r2SCAN+rVV10 predicts that monolayer In2Se3 with the α-In2Se3-type structure (biaxial strain: -1%, starting geometry for relaxation: polar, metal coordination: 4 (bottom), 6 (top)) (remark: not checked against measurements; another form is lower than the polar one) has a shortest In-Se distance (In with 4 neighbors) of 2.51 Å, a longest In-Se distance (In with 4 neighbors) of 2.63 Å, a shortest In-Se distance (In with 6 neighbors) of 2.66 Å and a longest In-Se distance (In with 6 neighbors) of 2.86 Å.